Calculated properties

tetragonal ordered Cs1.5Rb0.5PdH4 [P-4, no. 81] / GGA-PBEsol / effective mass of electrons: 1.18 m0
RbIrSe2 [R-3m] / GGA-PBEsol / effective mass of electrons: 0.28 m0